Calculated properties

crystal & space group & case & method & remark & result & experiment \\
\hline
CoMnO3 & R-3 & neutral Li interstitial, 40-atom cell & HSE06 & - & computed largest gap near E$_F$ 1.699 eV; computed E$_{LUMO}$ − E$_{HOMO}$ 0.257 eV; net magnetic moment of the simulation cell (spin only) 1 μB; maximum spin magnetic moment on a single atom 2.870 μB & - \\
(001)-oriented orthorhombic SnMgSr surface & Pnma, orthorhombic & slab thickness = 17.5 Å & HSEsol & doubtful: it includes the strain energy of another functional's geometry & specific surface energy 0.78 J/m^2 & - \\
hexagonal trinickel carbide (Ni$_3$C) & P6$_3$22, hexagonal & - & GAM & doubtful: it includes the strain energy of another functional's geometry & enthalpy of formation 0.29 eV atom⁻¹ & Ni3C (R-3c): formation enthalpy 0.098 eV/atom (298 K, approximate) \\
tetragonal Al$_4$AgPt$_3$Sr$_2$ & P$\bar{4}$m2, tetragonal & neutral Sr vacancy defect, 30-atom host supercell & rev-vdW-DF2 & - & mean density of states in a window of roughly ±0.4 eV centred on E$_F$ 0.504 states/eV per atom & - \\
hexagonal InCu$_6$Au & P$\bar{6}$m2, hexagonal & neutral Cu vacancy defect (site 2 of 2), 24-atom supercell, elemental reference states & PBEsol+D3 & doubtful: it includes the strain energy of another functional's geometry & energy of formation 1.18 eV & - \\
Ni2AgAl3 & P4/mmm & (110) surface, 4.1 Å film & LDA & doubtful & mean density of states in a window of roughly ±0.2 eV centred on E$_F$ 0.492 states/eV per atom & - \\
MgZn2O3 & P-3m1 & (10-10) surface, 5.2 Å film & r2SCAN & - & specific surface energy 2.44 J/m^2 & - \\
Al$_4$Cu$_2$Co & - & thin (100)-oriented layer, with a thickness of about 12 Å, orientation given in the ordered crystal's own axes & SCAN+rVV10 & - & computed band gap 0.00 eV & - \\
(110)-oriented triclinic SnPdAg$_2$F$_8$ surface & P$\bar{1}$, triclinic & slab thickness = 3.7 Å & HSEsol & - & computed band gap 3.20 eV & - \\
rhombohedral FeLa$_2$LiO$_6$ & R$\bar{3}$, rhombohedral & substitutional S impurity at the Fe site, 1/4 substitution & r2SCAN & not the ground state & net magnetic moment of the simulation cell (spin only) 8 μB; maximum spin magnetic moment on a single atom 2.211 μB & - \\
TiTaNi2Al3Si & Pmm2 & - & PBEsol & - & average volume per atom 14.0 Å^3/atom & - \\
(010)-oriented orthorhombic Pb$_4$SrSe$_5$ surface & Immm, orthorhombic & slab thickness = 6.1 Å & r2SCAN & - & electron affinity (EA) 2.83 eV & - \\